Simulation summary

Ta2Nb2Ru(110) surface [I4/mmm, No. 139] by RPBE -> E_ads(O) from RPBE -2.40 eV